{"formula": "initially bare rutile TiO2(110), after adsorbing 3.5 HF per nm²", "case": "1.15 nm² cell", "xc": "r²SCAN+rVV10", "remark": "a rebuilt layer, which a real surface needn't reach; sensitive to the slab's thickness", "total number of ruptured back bonds in the cell": 4}
{"formula": "hydroxylated β-Ga2O3(010), with 5.8 terminal OH and 5.8 bridging OH per nm², after replacing 11.6 OH per nm² by Br", "case": "1.37 nm² cell", "xc": "r²SCAN+rVV10", "remark": "a rebuilt layer, which a real surface needn't reach", "total number of ruptured back bonds in the cell": 8}
{"formula": "Al(100) surface carrying 12.6 adsorbed hydrogen atoms per nm², with no termination before adsorption", "case": "1.27 nm² cell", "xc": "r²SCAN+rVV10", "total number of ruptured back bonds in the cell": 0.0}
{"formula": "initially bare InP(110), after adsorbing 12.2 H per nm²", "case": "1.47 nm² cell", "xc": "r²SCAN+rVV10", "remark": "a rebuilt layer, which a real surface needn't reach", "total number of ruptured back bonds in the cell": 3}
{"formula": "Ru(0001) surface carrying 15.9 adsorbed fluorine atoms per nm², with no termination before adsorption", "case": "0.76 nm² cell", "xc": "r²SCAN+rVV10", "total number of ruptured back bonds in the cell": 0.0}
{"formula": "initially bare Si(100), with buckled dimers (p(2×2)), after adsorbing 1.7 F per nm²", "case": "1.18 nm² cell", "xc": "r²SCAN+rVV10", "total number of ruptured back bonds in the cell": 0.0}
{"formula": "pristine monoclinic HfO2(-111) slab after adding 10.7 HBr per nm² as adsorbate", "case": "1.31 nm² cell", "xc": "r²SCAN+rVV10", "remark": "a rebuilt layer, which a real surface needn't reach", "total number of ruptured back bonds in the cell": 6}
{"formula": "2D MoS2 (one monolayer thick) after uptake of 0.7 O atoms per nm²", "case": "1.40 nm² cell", "xc": "r²SCAN+rVV10", "total number of ruptured back bonds in the cell": 0.0}
{"formula": "Mo(100) surface carrying 2.5 adsorbed nitrogen atoms per nm², with no termination before adsorption", "case": "0.79 nm² cell", "xc": "r²SCAN+rVV10", "remark": "r2SCAN+rVV10's magnetism here may be an artefact", "total number of ruptured back bonds in the cell": 0.0}
{"formula": "rearranged variant of OH/a-InGaZnO4 after 6.9 Cl-for-OH substitutions per nm²", "case": "1.16 nm² cell", "xc": "r²SCAN+rVV10", "remark": "a rebuilt layer, which a real surface needn't reach; one patch of a glass that a learned potential made", "total number of ruptured back bonds in the cell": 1}
{"formula": "initially bare Cu(110), after adsorbing 22.3 O per nm²", "case": "0.72 nm² cell", "xc": "r²SCAN+rVV10", "remark": "a rebuilt layer, which a real surface needn't reach; r2SCAN+rVV10's magnetism here may be an artefact", "total number of ruptured back bonds in the cell": 60}
{"formula": "4H-SiC(0001), with one OH on each top Si atom, after replacing 3.1 OH per nm² by F", "case": "0.98 nm² cell", "xc": "r²SCAN+rVV10", "remark": "on the hexagonally stacked one of this polytype's two terraces; the starting surface has a lower form", "total number of ruptured back bonds in the cell": 0.0}
{"formula": "rearranged variant of OH/a-SiO2 after 1.4 Cl-for-OH substitutions per nm²", "case": "1.45 nm² cell", "xc": "r²SCAN+rVV10", "remark": "one patch of a glass that a learned potential made", "total number of ruptured back bonds in the cell": 0.0}
{"formula": "initially bare Pt(110), after adsorbing 9.2 Cl per nm²", "case": "0.87 nm² cell", "xc": "r²SCAN+rVV10", "remark": "its electronic state is in doubt; r2SCAN+rVV10's magnetism here may be an artefact", "total number of ruptured back bonds in the cell": 0.0}
{"formula": "originally bare TiN(100) in which 2.8 N per nm² were replaced by 2 O apiece", "case": "0.71 nm² cell", "xc": "r²SCAN+rVV10", "remark": "a rebuilt layer, which a real surface needn't reach", "total number of ruptured back bonds in the cell": 2}
{"formula": "wurtzite ZnO(0001) hydroxylated with 5.6 bridging OH per nm², after adsorption of 3.7 HCl per nm²", "case": "1.08 nm² cell", "xc": "r²SCAN+rVV10", "remark": "a rebuilt layer, which a real surface needn't reach; the polar slab has an unscreened field", "total number of ruptured back bonds in the cell": 11}
{"formula": "cubic TaN(100) + 10.4 Cl/nm² (adsorbed on the bare surface)", "case": "0.77 nm² cell", "xc": "r²SCAN+rVV10", "remark": "a rebuilt layer, which a real surface needn't reach; r2SCAN+rVV10's magnetism here may be an artefact; the slab may be too thin; the starting surface has a lower form", "total number of ruptured back bonds in the cell": 4}
{"formula": "NiAl(110) + 17.3 N/nm² (adsorbed on the bare surface)", "case": "0.92 nm² cell", "xc": "r²SCAN+rVV10", "remark": "a rebuilt layer, which a real surface needn't reach", "total number of ruptured back bonds in the cell": 56}
{"formula": "fluorinated monoclinic-phase ZrO2(-111) in a rearranged configuration carrying F, with O atoms replaced at an areal density of 0.8 nm⁻², each by 2 F", "case": "1.33 nm² cell", "xc": "r²SCAN+rVV10", "remark": "a rebuilt layer, which a real surface needn't reach", "total number of ruptured back bonds in the cell": 1}
{"formula": "initially bare amorphous Al2O3, after replacing 0.9 O per nm² by 2 F each", "case": "1.11 nm² cell", "xc": "r²SCAN+rVV10", "remark": "a rebuilt layer, which a real surface needn't reach; one patch of a glass that a learned potential made; the slab may be too thin", "total number of ruptured back bonds in the cell": 2}
{"formula": "Si0.5Ge0.5(100)-(2×1), with one Cl on each dimer atom, after replacing 0.8 Cl per nm² by F", "case": "1.23 nm² cell", "xc": "r²SCAN+rVV10", "remark": "one random arrangement of the alloy", "total number of ruptured back bonds in the cell": 0.0}
{"formula": "initially bare diamond(100), with symmetric dimers (2×1), after adsorbing 15.8 H per nm²", "case": "1.01 nm² cell", "xc": "r²SCAN+rVV10", "remark": "r2SCAN+rVV10's magnetism here may be an artefact", "total number of ruptured back bonds in the cell": 0.0}
{"formula": "O-substituted β-Si3N4(10-10) (initially bare, 2 N → 3 O per site, 1.5 sites/nm²)", "case": "1.32 nm² cell", "xc": "r²SCAN+rVV10", "remark": "a rebuilt layer, which a real surface needn't reach", "total number of ruptured back bonds in the cell": 3}
{"formula": "initially bare Ir(111), after adsorbing 1.3 H per nm²", "case": "0.76 nm² cell", "xc": "r²SCAN+rVV10", "total number of ruptured back bonds in the cell": 0.0}
{"formula": "La2O3 (0001) facet (hexagonal phase, hydroxylated with OH, rearranged) with Br in place of OH at an areal density of 7.5 nm⁻²", "case": "1.20 nm² cell", "xc": "r²SCAN+rVV10", "remark": "a rebuilt layer, which a real surface needn't reach", "total number of ruptured back bonds in the cell": 12}
{"formula": "initially clean MgO(100) with 2.8 adsorbed HF molecules per nm²", "case": "1.41 nm² cell", "xc": "r²SCAN+rVV10", "remark": "a rebuilt layer, which a real surface needn't reach", "total number of ruptured back bonds in the cell": 7}
{"formula": "Pd(110) surface carrying 7.0 adsorbed chlorine atoms per nm², with no termination before adsorption", "case": "0.86 nm² cell", "xc": "r²SCAN+rVV10", "remark": "its electronic state is in doubt; r2SCAN+rVV10's magnetism here may be an artefact", "total number of ruptured back bonds in the cell": 0.0}